{"compound": "OH-terminated amorphous HfO2 (6.7 OH nm⁻²)", "system": "reaction O-H* + Hf(NMe2)4 → O-Hf(NMe2)3* + HNMe2 (Hf(NMe2)4 = tetrakis(dimethylamido)hafnium) at a full inhibitor layer of imidazole (bound by imidazole + OH* → C3H3N2* + H2O; 3.3 per nm²), in-plane cell area 1.19 nm²", "method": "ωB97M-V//r²SCAN+rVV10", "remark": "not checked against measurements; one patch of a glass that a learned potential made", "apparent activation energy relative to the separated reactants [eV]": -1.34, "change in transition-state energy due to the inhibitor (inhibited − uninhibited, most favorable site on each) [eV]": 0.79, "reaction energy to the adsorbed products, relative to the separated reactants [eV]": -2.14, "reaction energy between isolated reactants and isolated products [eV]": -2.48}